chalcopyrite-type ZnSiP₂ was studied in HSE06 with spin-orbit coupling where it matters, where its CBM effective mass equals 0.35 m₀. In experiments on it, the electron mass is 0.11 m_e (300 K, Hall effect).
Hf₂Pb₃O₉F₂ (C2/c, monoclinic) was studied in r2SCAN+rVV10, without spin-orbit coupling, over all directions, where its CBM effective mass equals 0.36 m₀.
GeSb₂O₅ (Cmc2₁, orthorhombic) was studied in r2SCAN, without spin-orbit coupling, over all directions, where its CBM effective mass equals 0.83 m₀.
bixbyite In₂O₃ (Ia3̄, cubic) (carriers: electrons) was studied in HSE06 with spin-orbit coupling where it matters, where its CBM effective mass equals 0.23 m₀. As measured, it has an electron mass of 0.3 m_e (cubic).
In₂Mg₂SeS₄ (P3̄m1, trigonal) was studied in HSE06 with spin-orbit coupling where it matters, over all directions, where its CBM effective mass equals 0.22 m₀.
alpha-GeS (carriers: electrons) was studied in HSE06 with spin-orbit coupling where it matters, over all directions, where its CBM effective mass equals 0.16 m₀.
Within HSE06 with spin-orbit coupling where it matters, over all directions, Ag3Sn2Ge3P6 (I-43m) (carriers: electrons) is found to have a CBM effective mass of 0.25 m₀.
Within HSE06 with spin-orbit coupling where it matters, over all directions, In₅ScS₉ (P6₃cm, hexagonal) (carriers: electrons) is found to have a CBM effective mass of 0.52 m₀.
Within HSE06 with spin-orbit coupling where it matters, over all directions, Ti₃Bi₄O₁₂ (I4̄3d, cubic) (carriers: electrons) is found to have a CBM effective mass of 4.21 m₀.
PtS (P4₂/mmc, tetragonal) was studied in HSE06 with spin-orbit coupling where it matters, over all directions, where its CBM effective mass equals 0.35 m₀.
Within r2SCAN+U, without spin-orbit coupling, over all directions, MnNiTl₂O₆ (R3, rhombohedral) is found to have a CBM effective mass of 0.34 m₀.
SrTl₂Te₂ (P4/nmm, tetragonal) was studied in HSE06 with spin-orbit coupling where it matters, over all directions, where its CBM effective mass equals 0.31 m₀.